Simulation summary

Within r²SCAN, CdAgLaP2 in P3m1 is found to have a lattice parameter a of 4.306 Å and a c of 7.017 Å. Within PBEsol, ordered SrS0.25Te0.625Se0.125 in Immm is found to have a formation energy per atom of -1.83 eV per atom. A neutral native bismuth interstitial in Bi2Au3KRb2 in R-3m (32-atom cell, from the pure elements) was studied in PBEsol (remark: doubtful), where its defect formation energy equals 1.42 eV. Within r²SCAN, neptunium tetrachloride(1 1 0) in I41/amd (14.5 Å film) is found to have an electron affinity χ of 7.17 eV.